Computed values

Al3Co2PdZr3 (P-62m), (10-10) surface, film thickness 12.0 Å | HSE06 | calculated band gap: 0.00 eV